Simulation summary

Compound	System	Functional	Remark	Bond distance of the new Si-S bond in the final state [Å]
amorphous Si<sub>3</sub>N<sub>4</sub> with 4.3×10¹⁴ cm⁻² NH<sub>2</sub> and 4.3×10¹⁴ cm⁻² NH	reaction NH2* + HexSH → C6H13S* + NH3 (HexSH = hexanethiol), surface cell area 1.16 nm²	r²SCAN+rVV10	its edge-sharing tetrahedra may be unusually reactive; one patch of a glass that a learned potential made; the slab has a lower form	2.16
amorphous SiO<sub>2</sub> surface bearing 4.1 OH groups per nm²	reaction OH* + HexSH → C6H13S* + H2O (HexSH = hexanethiol), surface cell area 1.45 nm²	r²SCAN+rVV10	one patch of a glass that a learned potential made; the slab has a lower form	2.09